DFT results

We ran r²SCAN on an N dangling bond (backed by two Si) with added H near the interface of SiO2 on Si3N4 (distance from interface 2 into the amorphous Si₃N₄: 2.9 Å) (remark: one site in one model; shallow levels aren't counted; a lower structure may be missing) and found that its stable charge state q for any EF in the a-Si₃N₄ gap is 0.00 e.